First-principles data

| crystal | space group | theory | result |
|---|---|---|---|
| C13H15ClINO2 | P-1 | r2SCAN+rVV10 | per-atom electron population of the occupied C(2p) states 2.8; mean energy of the filled carbon 2p states measured from the valence band edge -5.08 eV; per-atom electron population of the occupied H(1s) states 0.6; mean energy of the filled hydrogen 1s states measured from the valence band edge -6.49 eV; per-atom electron population of the occupied O(2p) states 5.0; mean energy of the filled oxygen 2p states measured from the valence band edge -4.40 eV |
| HgNiCoF6 | P-31c, trigonal | r2SCAN+U | per-atom electron population of the occupied Hg(5d) states 9.9; mean energy of the filled mercury 5d states measured from the valence band edge -4.73 eV; per-atom electron population of the occupied Ni(3d) states 8.1; mean energy of the filled nickel 3d states measured from the valence band edge -2.49 eV; per-atom electron population of the occupied Co(3d) states 7.1; mean energy of the filled cobalt 3d states measured from the valence band edge -2.09 eV |
| BaLaPd2 | P21/m, monoclinic | r²SCAN | per-atom electron population of the occupied Ba(5p) states 6.0; occupied Ba 5p band center relative to the Fermi level -14.05 eV; per-atom electron population of the occupied La(5d) states 2.1; occupied La 5d band center relative to the Fermi level -2.37 eV; per-atom electron population of the occupied La(4f) states 0.2; occupied La 4f band center relative to the Fermi level -2.50 eV |
| MgNiIn | Pnma, orthorhombic | r²SCAN | per-atom electron population of the occupied Ni(3d) states 9.0; occupied Ni 3d band center relative to the Fermi level -1.66 eV; per-atom electron population of the occupied In(5s) states 1.5; occupied In 5s band center relative to the Fermi level -5.75 eV; per-atom electron population of the occupied In(5p) states 2.8; occupied In 5p band center relative to the Fermi level -2.52 eV |
| PuRhIrGe2 | I-4m2, tetragonal | r²SCAN | per-atom electron population of the occupied Ir(5d) states 8.0; occupied Ir 5d band center relative to the Fermi level -3.34 eV; per-atom electron population of the occupied Ge(4s) states 1.2; occupied Ge 4s band center relative to the Fermi level -9.73 eV; per-atom electron population of the occupied Ge(4p) states 2.7; occupied Ge 4p band center relative to the Fermi level -4.08 eV |
| Pd5Zn3 | Cmmm, orthorhombic | r²SCAN | per-atom electron population of the occupied Pd(4d) states 9.5; occupied Pd 4d band center relative to the Fermi level -2.74 eV; per-atom electron population of the occupied Zn(3d) states 10; occupied Zn 3d band center relative to the Fermi level -7.12 eV |
| InCrO3 | R-3, rhombohedral | r2SCAN+U | per-atom electron population of the occupied In(5s) states 0.5; mean energy of the filled indium 5s states measured from the valence band edge -5.82 eV; per-atom electron population of the occupied In(5p) states 0.7; mean energy of the filled indium 5p states measured from the valence band edge -4.36 eV; per-atom electron population of the occupied Cr(3d) states 4.1; mean energy of the filled chromium 3d states measured from the valence band edge -2.18 eV |
| Cu9SbAs2S12 | I-42m | r²SCAN | per-atom electron population of the occupied Cu(3d) states 9.7; occupied Cu 3d band center relative to the Fermi level -2.35 eV; per-atom electron population of the occupied Sb(5s) states 1.5; occupied Sb 5s band center relative to the Fermi level -11.15 eV; per-atom electron population of the occupied Sb(5p) states 2.5; per-atom electron population of the occupied As(4s) states 1.6 |
| CoIrSb6 | C2/m | r²SCAN | per-atom electron population of the occupied Sb(5p) states 3.3; mean energy of the filled antimony 5p states measured from the valence band edge -3.45 eV |
| ScHfFeRu | P4mm, tetragonal | r²SCAN | per-atom electron population of the occupied Ru(4d) states 7.5; occupied Ru 4d band center relative to the Fermi level -2.29 eV |
| NbCo2Ir | Cmcm, orthorhombic | r²SCAN | per-atom electron population of the occupied Nb(4d) states 4.3; occupied Nb 4d band center relative to the Fermi level -3.23 eV; per-atom electron population of the occupied Co(3d) states 7.7; occupied Co 3d band center relative to the Fermi level -2.53 eV; per-atom electron population of the occupied Ir(5d) states 7.9; occupied Ir 5d band center relative to the Fermi level -3.74 eV |
| LiYGa4 | P-6m2, hexagonal | r²SCAN | per-atom electron population of the occupied Y(4d) states 2.2; occupied Y 4d band center relative to the Fermi level -3.15 eV; per-atom electron population of the occupied Ga(4s) states 1.0; occupied Ga 4s band center relative to the Fermi level -7.50 eV; per-atom electron population of the occupied Ga(4p) states 2.3; occupied Ga 4p band center relative to the Fermi level -3.61 eV |